r2SCAN predicts that tetragonal TiNb2B2 in P4/mbm has a Nb NQCC (absolute value) of 43.5 MHz, a highest Nb NQR frequency of 7.15 MHz and a V_zz(B) of 0.03 ×10²¹ V/m².
r2SCAN predicts that hexagonal ScMn3Si2 in P6/mmm has a Mn NQCC (absolute value) of 34.9 MHz, a highest Mn NQR frequency of 9.67 MHz, a V_zz(Si) of -4.79 ×10²¹ V/m² and an electric field gradient asymmetry η at the silicon nucleus of 0.17.
r2SCAN gives orthorhombic MoCrP2 in Imm2 a Cr NQCC (absolute value) of 5.07 MHz and a highest Cr NQR frequency of 2.58 MHz.
r²SCAN+rVV10 gives monoclinic C4H10Co2Cs2O12P4 in P2_1/c a Co NQCC (absolute value) of 10.3 MHz and a highest Co NQR frequency of 2.19 MHz.
r2SCAN gives Sc2RuIn in P4/mmm a Ru NQCC (absolute value) of 68.3 MHz, a highest Ru NQR frequency of 20.5 MHz, a V_zz(In) of -1.75 ×10²¹ V/m², an electric field gradient asymmetry η at the indium nucleus of 0.00, an In NQCC (absolute value) of 32.7 MHz and a highest In NQR frequency of 5.45 MHz.
r2SCAN predicts that hexagonal ZrAu3Al2 in P6_3/mmc has an Al NQCC (absolute value) of 6.33 MHz and a highest Al NQR frequency of 1.90 MHz.
r2SCAN predicts that orthorhombic CuInTiSe2S in Cmcm has an In NQCC (absolute value) of 37.2 MHz, a highest In NQR frequency of 6.00 MHz, a V_zz(Ti) of -1.87 ×10²¹ V/m², an electric field gradient asymmetry η at the titanium nucleus of 0.61, a Ti NQCC (absolute value) of 11.2 MHz and a highest Ti NQR frequency of 2.31 MHz.
r2SCAN predicts that tetragonal Zn4AsNI2 in I-4 has an As NQCC (absolute value) of 15.6 MHz, a highest As NQR frequency of 7.78 MHz, a V_zz(N) of 0.69 ×10²¹ V/m², an electric field gradient asymmetry η at the nitrogen nucleus of 0.00, a N NQCC (absolute value) of 0.342 MHz and a highest N NQR frequency of 0.256 MHz.
r2SCAN gives LaNbO4 in I41/a a Nb NQCC (absolute value) of 53.4 MHz, a highest Nb NQR frequency of 8.90 MHz, a V_zz(O) of 1.43 ×10²¹ V/m², an electric field gradient asymmetry η at the oxygen nucleus of 0.30, an O NQCC (absolute value) of 0.885 MHz and a highest O NQR frequency of 0.261 MHz.
r2SCAN predicts that rhombohedral Rb3In(OH)6 in R-3c has an In NQCC (absolute value) of 45.0 MHz, a highest In NQR frequency of 7.50 MHz, a V_zz(O) of 13.5 ×10²¹ V/m², an electric field gradient asymmetry η at the oxygen nucleus of 0.39, an O NQCC (absolute value) of 8.34 MHz and a highest O NQR frequency of 2.43 MHz.
r2SCAN gives monoclinic Li3Mn2TaS6 in C2/m a Ta NQCC (absolute value) of 125 MHz and a highest Ta NQR frequency of 25.4 MHz.
r²SCAN+rVV10 gives Ba3GeN in C2/m a N NQCC (absolute value) of 0.390 MHz and a highest N NQR frequency of 0.368 MHz.
r2SCAN gives rhombohedral Ba2Pd6SiSb in R-3m a Pd NQCC (absolute value) of 161 MHz, a highest Pd NQR frequency of 43.9 MHz, a V_zz(Si) of -5.93 ×10²¹ V/m², an electric field gradient asymmetry η at the silicon nucleus of 0.00, a V_zz(Sb) of 4.47 ×10²¹ V/m² and an electric field gradient asymmetry η at the antimony nucleus of 0.00.
r²SCAN+rVV10 predicts that orthorhombic CdSnSBr2 in Cmcm has a S NQCC (absolute value) of 2.14 MHz, a highest S NQR frequency of 1.09 MHz, a V_zz(Br) of 1.42 ×10²¹ V/m², an electric field gradient asymmetry η at the bromine nucleus of 0.94, a Br NQCC (absolute value) of 10.6 MHz and a highest Br NQR frequency of 6.02 MHz.
r2SCAN predicts that rhombohedral Ta2CrCo3 in R-3m has a Cr NQCC (absolute value) of 6.73 MHz, a highest Cr NQR frequency of 3.36 MHz, a V_zz(Co) of -5.22 ×10²¹ V/m², an electric field gradient asymmetry η at the cobalt nucleus of 0.08, a Co NQCC (absolute value) of 53.0 MHz and a highest Co NQR frequency of 11.3 MHz.
r²SCAN+rVV10 gives orthorhombic KMgAuSe2 in Cmme a Mg NQCC (absolute value) of 6.73 MHz, a highest Mg NQR frequency of 2.00 MHz, a V_zz(Se) of 18.2 ×10²¹ V/m² and an electric field gradient asymmetry η at the selenium nucleus of 0.35.
r²SCAN+U predicts that trigonal Ac3NiGa2O9 in P-3m1 has a Ga NQCC (absolute value) of 1.72 MHz and a highest Ga NQR frequency of 0.861 MHz.
r²SCAN+rVV10 predicts that monoclinic FrAgAu2S2 in C2/m has a S NQCC (absolute value) of 7.58 MHz and a highest S NQR frequency of 3.82 MHz.
r²SCAN+U predicts that olivine-type LiNiAsO4 has a Ni NQCC (absolute value) of 5.74 MHz, a highest Ni NQR frequency of 2.91 MHz, a V_zz(As) of -3.29 ×10²¹ V/m², an electric field gradient asymmetry η at the arsenic nucleus of 0.68, an As NQCC (absolute value) of 24.8 MHz and a highest As NQR frequency of 13.3 MHz.
r²SCAN+rVV10 gives monoclinic CsThSe2Cl in P2_1/m a Th NQCC (absolute value) of 929 MHz, a highest Th NQR frequency of 261 MHz, a V_zz(Cl) of 2.99 ×10²¹ V/m², an electric field gradient asymmetry η at the chlorine nucleus of 0.52, a Cl NQCC (absolute value) of 5.90 MHz and a highest Cl NQR frequency of 3.08 MHz.
r2SCAN predicts that orthorhombic Bi2OSe2 in Ibam has an O NQCC (absolute value) of 1.55 MHz, a highest O NQR frequency of 0.463 MHz, a V_zz(Se) of 18.4 ×10²¹ V/m² and an electric field gradient asymmetry η at the selenium nucleus of 0.57.
r2SCAN predicts that tetragonal La2Pt3InSi4 in P-4m2 has an In NQCC (absolute value) of 205 MHz and a highest In NQR frequency of 34.2 MHz.
r²SCAN+rVV10 predicts that monoclinic K3NbBr2Cl6 in C2/m has a Br NQCC (absolute value) of 28.9 MHz and a highest Br NQR frequency of 14.4 MHz.
r2SCAN gives tetragonal Sr2MgIn7 in P-4m2 a Mg NQCC (absolute value) of 5.56 MHz and a highest Mg NQR frequency of 1.67 MHz.